At the r2SCAN level, the (10-10) surface of lithium ytterbium copper phosphide (LiYbCu2P2) in P-3m1, #164 (13.6 Å film) shows a calculated VBM–CBM gap of 0.00 eV.